formula & system & functional & remark & result \\
\hline
unsupported (-111) nanosheet comprising 6 cationic layers of m-HfO2 (P21/c) & bare surfaces, 1 Al_Hf paired with 1 H_i per 44 Å² of cell area, dopants in the cation layer just below the surface & r²SCAN+rVV10 & not checked against measurements & mean change on doping in the bond vectors of cation layer 1 (counted from the face near the dopants) 0.12 Å; mean change on doping in the bond vectors of cation layer 2 (counted from the face near the dopants) 0.22 Å; mean change on doping in the bond vectors of cation layer 3 (counted from the face near the dopants) 0.06 Å; mean change on doping in the bond vectors of cation layer 4 (counted from the face near the dopants) 0.03 Å; mean change on doping in the bond vectors of cation layer 5 (counted from the face near the dopants) 0.01 Å; mean change on doping in the bond vectors of cation layer 6 (counted from the face near the dopants) 0.01 Å \\
a free-standing (100) film of 6 cation layers cut from polar orthorhombic (Pca21) Hf0.5Zr0.5O2 & polar axis c, Hf and Zr in alternate planes, 1×2 cell, bare, doped with 1 Zn for Hf and 1 O vacancy per 51 Å² cell, dopants in the middle layers & r²SCAN+rVV10 & not checked against measurements; the doped film is only metastable & mean change on doping in the bond vectors of cation layer 1 (counted from the face with the higher vacuum level before doping) 0.03 Å; mean change on doping in the bond vectors of cation layer 2 (counted from the face with the higher vacuum level before doping) 0.06 Å; mean change on doping in the bond vectors of cation layer 3 (counted from the face with the higher vacuum level before doping) 0.14 Å; mean change on doping in the bond vectors of cation layer 4 (counted from the face with the higher vacuum level before doping) 0.56 Å; mean change on doping in the bond vectors of cation layer 5 (counted from the face with the higher vacuum level before doping) 0.52 Å; mean change on doping in the bond vectors of cation layer 6 (counted from the face with the higher vacuum level before doping) 0.40 Å \\